Calculated properties

NaCu2Ag3Cl6 in C2 by B3PW91 (remark: doubtful: it includes the strain energy of another functional's geometry) -> mixing enthalpy with respect to P4̄m2 CuAgCl₂ and P4̄m2 NaAgCl₂ -1.77 meV/atom